Calculations on Fr2CsK3Br6 (C2/m) with r²SCAN yield an average distance from Fr to its 6 nearest neighbors of 3.674 Å and an average distance from Cs to its 6 nearest neighbors of 3.636 Å.